[PBEsol + Boltzmann transport with a constant mean free path] Mg5Ga2 (Ibam, No. 72), r2SCAN-relaxed structure, c < a < b (remark: the same calculation in r2SCAN missed its lab check; the mean Hall coefficient's sign depends on the scattering that is assumed): ordinary low-field Hall coefficient RH for B ∥ a at 295 K (negative for electrons) = -0.764 ×10⁻¹⁰ m³/C, low-field Hall coefficient R0 for H ∥ b at T = 295 K = -0.414 ×10⁻¹⁰ m³/C, low-field ordinary Hall coeff. (295 K, B ∥ c, n-type negative) = 0.735 ×10⁻¹⁰ m³/C, directionally averaged low-field Hall coefficient R0 at T = 295 K = -0.148 ×10⁻¹⁰ m³/C
[HSE06 + Boltzmann transport with a constant mean free path] Lu3Os (Pnma, No. 62), r2SCAN-relaxed structure, c < a < b (remark: the same calculation in r2SCAN missed its lab check): ordinary low-field Hall coefficient RH for B ∥ a at 295 K (negative for electrons) = -5.70 ×10⁻¹⁰ m³/C, low-field Hall coefficient R0 for H ∥ b at T = 295 K = -15.9 ×10⁻¹⁰ m³/C, low-field ordinary Hall coeff. (295 K, B ∥ c, n-type negative) = -5.15 ×10⁻¹⁰ m³/C, directionally averaged low-field Hall coefficient R0 at T = 295 K = -8.93 ×10⁻¹⁰ m³/C
[RPBE + Boltzmann transport with electron-phonon scattering] LiAg2Ge (Fm-3m, No. 225) (remark: the same calculation in r2SCAN missed its lab check on Hall coefficients for a constant mean free path): normal Hall coefficient at 295 K (low field, negative for n-type conduction) = 1.47 ×10⁻¹⁰ m³/C, phonon-limited Hall mobility μH at 295 K = 9.5 cm²/Vs
[LAK + Boltzmann transport with a constant mean free path] Rh2Ge (Pnma), r2SCAN structure, axes b < a < c (remark: the same calculation in r2SCAN missed its lab check): ordinary low-field Hall coefficient RH for B ∥ a at 295 K (negative for electrons) = 1.78 ×10⁻¹⁰ m³/C, low-field Hall coefficient R0 for H ∥ b at T = 295 K = -1.63 ×10⁻¹⁰ m³/C, low-field ordinary Hall coeff. (295 K, B ∥ c, n-type negative) = -4.48 ×10⁻¹⁰ m³/C, directionally averaged low-field Hall coefficient R0 at T = 295 K = -1.45 ×10⁻¹⁰ m³/C